Computed values

Task: estimate the DFT-PBEsol result for AlWCAs in P3m1.
Answer: basal-plane ρλ 12.81 10⁻¹⁶ Ω m² and ρλ product along [001] 4.880 10⁻¹⁶ Ω m²

Task: estimate the DFT-PBEsol result for the Rb-Bi compound RbBi in P4/mmm.
Answer: basal-plane ρλ 12.42 10⁻¹⁶ Ω m² and ρλ product along [001] 72.14 10⁻¹⁶ Ω m²

Q: What does DFT-PBEsol give for TaNbC2 in P-6m2?
A: The basal-plane ρλ is 11.10 10⁻¹⁶ Ω m² and the ρλ product along [001] is 5.809 10⁻¹⁶ Ω m².

Q: What does DFT-PBEsol give for ordered TaAs0.5P0.5 in P-6m2?
A: The basal-plane ρλ is 69.87 10⁻¹⁶ Ω m², the ρλ product along [001] is 40.04 10⁻¹⁶ Ω m², the Voigt-Reuss-Hill Poisson ratio ν_VRH is 0.243, the speed of sound (longitudinal, polycrystalline) is 5.553 km/s, the S-wave velocity of the polycrystalline material is 3.234 km/s and the Debye temperature derived from elastic moduli is 421.6 K.

Q: What does DFT-PBE give for the Ir-Ni-Cu compound Ir2NiCu in P-6m2 (same cell size and shape as Co2NiCu)?
A: The basal-plane ρλ is 5.456 10⁻¹⁶ Ω m² and the ρλ product along [001] is 8.398 10⁻¹⁶ Ω m².

Q: What does PBE+D3(BJ) give for 3R-TaS2 (initial space group R3m, form 1)?
A: The basal-plane ρλ is 10.96 10⁻¹⁶ Ω m², the ρλ product along [001] is 345.6 10⁻¹⁶ Ω m² and the ΔE relative to 2H is 3.80 meV atom⁻¹.

Task: estimate the vdW-DF-cx result for 3R-NbS2.
Answer: basal-plane ρλ 10.36 10⁻¹⁶ Ω m² and ρλ product along [001] 59.42 10⁻¹⁶ Ω m²

Task: estimate the DFT-PBEsol result for In in I4/mmm.
Answer: basal-plane ρλ 7.334 10⁻¹⁶ Ω m² and ρλ product along [001] 7.867 10⁻¹⁶ Ω m²